| compound | space group | method | result |
|---|---|---|---|
| MnCo3Sb12 | R-3, rhombohedral | r2SCAN meta-GGA | closest Co–Sb contact distance 2.52 Å; closest Mn–Sb contact distance 2.64 Å |
| C3H2AgN3O3 | P21/c, monoclinic | HSE06 hybrid DFT | theoretical Eg 3.50 eV |